DFT results

1. Ga₂SrTe₄ (space group Cccm, orthorhombic): HSE06 with spin-orbit coupling where it matters, over all directions effective mass of electrons 0.24 m0
2. HfSnO4 (space group Cmmm): r2SCAN, without spin-orbit coupling, over all directions effective mass of electrons 0.37 m0
3. Sc₂CaO₄ (space group Pnma, orthorhombic): r2SCAN+rVV10, without spin-orbit coupling, over all directions effective mass of electrons 1.04 m0
4. In₅P₃S₃ (space group Pmm2, orthorhombic): HSE06 with spin-orbit coupling where it matters, over all directions effective mass of electrons 0.17 m0
5. monoclinic VAg₃O₄: HSE06 with spin-orbit coupling where it matters, over all directions effective mass of electrons 1.54 m0
6. Bi₂Sr₄O (space group I4mm, tetragonal): r2SCAN+rVV10, without spin-orbit coupling, over all directions effective mass of electrons 0.26 m0
7. SnCdTl₂S₄ (space group I-42m, tetragonal): HSE06 with spin-orbit coupling where it matters, over all directions effective mass of electrons 0.45 m0
8. GaGeI (space group Cmcm, orthorhombic): HSE06 with spin-orbit coupling where it matters, over all directions effective mass of electrons 0.22 m0
9. InMgAgTe₃ (space group Cm, monoclinic): r2SCAN+rVV10, without spin-orbit coupling, over all directions effective mass of electrons 0.14 m0
10. pyrochlore Sn₂Pr₂O₇: r2SCAN, without spin-orbit coupling, over all directions effective mass of electrons 0.35 m0
11. RbCO₂N₃ (space group Pm, monoclinic): r2SCAN meta-GGA effective mass of electrons 2.96 m0
12. spinel In₂CdS₄: HSE06 with spin-orbit coupling where it matters, over all directions effective mass of electrons 0.15 m0; vs expt.: electron mass 0.18 m_e